Computed values

crystal; space group; system; functional; remark; result
Sc4Pd2Al; R-3m; (0001) slab, 22.0 Å thick; MS-B86bl; doubtful: the cell isn't fully relaxed; E_surf 0.93 J/m2
Sc2Au3In; P-3m1; neutral In-on-Sc antisite (next to 8 Au, 3 In and 3 Sc), 36-atom cell; HSE06; -; near-Fermi-level density of states (DOS, window half-width ≈ 0.4 eV) 0.362 states/eV per atom
β-Na2ThF6; -; (10-10) slab, 20.7 Å thick; r2SCAN; -; E_surf 0.32 J/m2
Bi3S4; R-3m; -; optB86b-vdW; -; near-Fermi-level density of states (DOS, window half-width ≈ 0.2 eV) 0.336 states/eV per atom
BaCo2B2; I4/mmm; (100) slab, 12.6 Å thick; PBEsol; -; E_surf 1.95 J/m2
L12 TaRh3; -; Cd_Ta center, 1-in-8 replacement; r2SCAN; doubtful; substitutional energy 2.51 eV
HfTe4; C2/c; Br_Te center, 1-in-24 replacement; LDA; -; near-Fermi-level density of states (DOS, window half-width ≈ 0.4 eV) 0.285 states/eV per atom
HfMnO4; P2/c; (010) surface, 10.3 Å film; r2SCAN; not the ground state; ionization potential (IP) 7.49 eV
Mg3Rh2NiIn3; P-62m; (10-10) slab, 13.1 Å thick; GAM; doubtful: it includes the strain energy of another functional's geometry; E_surf 1.29 J/m2
Ga2TeS; P63mc; -; rVV10; -; lowest zone-centre optic mode frequency (negative when imaginary) 17.14 cm^-1
La4Ni3CO7; C2; dopant pair: middle; HSE06; -; "near-Fermi-level density of states (DOS, window half-width ≈ 0.4 eV) 0.055 states/eV per atom; degree of spin polarisation around EF 26.43 %; net μ_spin per cell 7.998 Bohr magnetons; maximum atom-resolved spin moment 1.016 Bohr magnetons"
Cs2SnCl4Br2; I4/mmm; neutral Cs_i center, vs. pure elements, 36 atoms/cell; PBEsol; -; E_f -0.64 eV